formula  case  theory  remark  He ion energy required to give the threshold recoil in a head-on elastic collision [eV]  Ne ion energy required to give the threshold recoil in a head-on elastic collision [eV]  Ar ion energy required to give the threshold recoil in a head-on elastic collision [eV]  Kr ion energy required to give the threshold recoil in a head-on elastic collision [eV]  Xe ion energy required to give the threshold recoil in a head-on elastic collision [eV]  threshold incident electron energy E_th for knock-on ejection [keV]
initially bare monoclinic HfO2(-111), then modified (added HF: 1.5 per nm²)  recoil ejection of F from the surface, kick along the outward normal to the F atom, which has 1 F-Hf bond to the surface and lies 0.07 Å below the highest atom, 1.31 nm² cell at 0 K  r²SCAN molecular dynamics  not checked against measurements; it probably comes clear as an ion, and the cost of making it neutral is counted; from the kinematics of one elastic head-on hit from behind, so not a sputtering threshold  13.6  7.83  8.96  13.0  17.7  63.8
HBr/Si(100) at a coverage of 3.4 HBr per nm² (starting from the clean p(2×2) buckled-dimer surface)  recoil ejection of H from the surface, H coordinated to 1 Si of the surface, topmost atom 0.62 Å higher, H kicked straight out along the normal, lateral cell area 1.18 nm², 0 K  r²SCAN molecular dynamics  this method missed its lab check on differences between elements' cohesive energies; from the kinematics of one elastic head-on hit from behind, so not a sputtering threshold  5.63  20.0  37.7  77.1  120  1.66
initially bare Mo(110), then modified (added Cl: 4.8 per nm²)  recoil ejection of Mo from the surface, kick along the outward normal to the Mo atom, which has 10 Mo-Mo and 2 Mo-Cl bonds to the surface and lies 1.82 Å below the highest atom, 0.84 nm² cell at 0 K  r²SCAN molecular dynamics  this method missed its lab check on differences between elements' cohesive energies; it probably has to squeeze past another atom; from the kinematics of one elastic head-on hit from behind, so not a sputtering threshold  63.3  16.9  11.7  9.77  9.97  323
clean (-111) surface of monoclinic ZrO2  recoil ejection of Zr from the surface, Zr knocked outward at 0° to the surface normal, starting 0.90 Å below the highest atom, 6 Zr-O bonds to the substrate, 1.33 nm² supercell at 0 K  r²SCAN molecular dynamics  not checked against measurements; may be off, as the trajectory didn't conserve energy well; the free atom's calculated spin isn't the real one's; it passes close to another atom; from the kinematics of one elastic head-on hit from behind, so not a sputtering threshold  110  29.8  20.8  17.7  18.2  495
clean Cu(111) + 4.6 O/nm²  recoil ejection of Cu from the surface, Cu given momentum along the outward surface normal, 9 Cu-Cu and 1 Cu-O bonds to the rest of the surface, Δz = 1.10 Å below the highest atom, 0.66 nm² cell, 0 K  r²SCAN molecular dynamics  this method missed its lab check on differences between elements' cohesive energies; it probably has to squeeze past another atom; from the kinematics of one elastic head-on hit from behind, so not a sputtering threshold  30.4  9.27  7.16  6.92  7.72  169